First-principles data

## AgCd₂AlTe₄ (I4̄)
r2SCAN+rVV10 results
density: 5.58 g cm⁻³
decomposition energy (negative if stable): 5 meV atom⁻¹
cohesive energy: 2.90 eV per atom

## LiMg₆ScO₈ (Fm3̄m)
r2SCAN results
formation energy from the elements: -3.02 eV per atom

## CoSn (P63/mmc)
r2SCAN results
remark: the magnetic order is undecided
largest atomic magnetic moment: 1.35 Bohr magnetons
saturation magnetic polarisation Js: 0.00 T
magnitude of the spin polarization at the Fermi level: 0.00 %
energetic preference for ferromagnetism over the lowest-lying alternative ordering: -3.3 meV per magnetic atom

## (041)-oriented Sr₇In₃N₂ surface (Cmmm)
r2SCAN results
E_vac − EF: 2.45 eV